{"formula": "W(110) (clean surface)", "case": "reaction [C5H4N]* + Ru(tmm)(CO)3 → [C5H4N]Ru(tmm)(CO)2* + CO (Ru(tmm)(CO)3 = tricarbonyl(trimethylenemethane)ruthenium) at a full inhibitor layer of pyridine (bound by pyridine → C5H4N* + ½ H2; 4.7 per nm²), 1.48 nm² cell", "xc": "rev-vdW-DF2//r2SCAN+rVV10", "remark": "not checked against measurements; from a constrained structure, not a true saddle; other bonds change too", "apparent activation energy relative to the separated reactants [eV]": 2.70, "surface reaction barrier starting from the adsorbed state [eV]": 3.10}
{"formula": "silicon-I", "case": "Nb interstitial (Nb_i), charge +2, spin 3/2, about Td symmetry, nucleus: Si with 4 Si at 2.36 Å, 9.73 Å from the atom with the most spin, mean of 12 alike", "xc": "HSE06", "remark": "sensitive to the k-mesh", "N↑ − N↓ in the atom's Voronoi cell [electrons]": 0.002, "net p-electron spin within the atom's projector augmented-wave sphere [electrons]": 0.001}
{"formula": "wurtzite GaN with Ca on 12.5% of the cation sites and Zr on 12.5% of the cation sites", "case": "stress-free, one quasi-random Ga36Ca6Zr6N48 cell", "xc": "r2SCAN+rVV10", "theoretical density [g cm⁻³]": 5.496, "effective polar phonon frequency normal to the c axis [cm-1]": 504, "effective frequency of polar phonons polarized along c [cm-1]": 449}
{"formula": "[In(C5HF6O2)(H2O)4]²⁺(aq)", "case": "octahedral, singlet, ligand bound by 2 carbonyl O; ligand, in any protonation state: hexafluoroacetylacetonate", "xc": "ωB97M-V/SMD//B3LYP-D4 with no outer waters", "In charge in Knizia's intrinsic atomic orbital scheme [e]": 1.72, "intrinsic atomic orbital charge on the hexafluoroacetylacetonate ligand [e]": -0.51, "mean IAO partial charge on the H₂O ligands [e]": 0.20, "charge of the most positive hydrogen atom in the intrinsic atomic orbital basis [e]": 0.452}
{"formula": "GaAs:Te (F-43m, N_Te = 8.1×10²⁰ cm⁻³, 3.7% of As sites)", "case": "periodic array of neutral dopants, at the undoped r2SCAN lattice, no spin-orbit coupling", "xc": "LAK on r2SCAN geometries", "remark": "the same calculation in HSE06 missed its lab check; the sampled k-points may miss some valleys", "Fermi energy E_F above the valence-band maximum (VBM) [eV]": 2.023, "absorption-edge blueshift [eV]": 0.652, "m*_e,opt [m_0]": 0.217, "intraband plasma frequency [eV]": 2.27}
{"formula": "oxygen vacancy in 3:1:1 amorphous In-Ga-Zn oxide (In:Ga:Zn cation ratio)", "case": "168-atom sample no. 6", "xc": "HSE06 (relaxed in HSE06)", "remark": "a learned potential made the glass; not checked against measurements; the RPA puts such levels lower in energy", "defect level +2/0 below E_C (positive = below the CBM), with each charge state at its minimum-energy site [eV]": -0.33}
{"formula": "c-CH(CH2CH3)CH2CH2CH2CH2CH2/Mo(111)", "xc": "rev-vdW-DF2", "remark": "this method missed its lab check on binding energies", "ΔG_ads (harmonic approximation, 200 °C, 10 Pa) [eV]": 0.46, "ΔG_ads (harmonic approximation, 300 °C, 10 Pa) [eV]": 0.71, "ΔG_ads (harmonic approximation, 400 °C, 10 Pa) [eV]": 0.96}
{"formula": "2H-aluminum nitride", "case": "vacancy–O defect pair (VAl–ON), in its lowest form at each charge", "xc": "HSE06", "remark": "not checked against measurements", "relaxation volume in charge state -2 with the Fermi level at the valence band maximum [Å^3]": 3.7, "relaxation volume at charge -2, Fermi level at the bottom of the conduction band [Å^3]": -10.3, "slope of defect formation energy vs. (001) biaxial tensile strain, charge state -2, Fermi level at VBM [meV/%]": -336, "strain derivative of the defect formation energy for uniaxial stress along [100] (tensile strain positive), charge state -2, E_F at the VBM, minimum over defect orientations [meV/%]": -125, "max. dE_f/dε over orientations (uniaxial stress ∥ [100], tensile ε > 0, q = -2, E_F = E_VBM) [meV/%]": -108}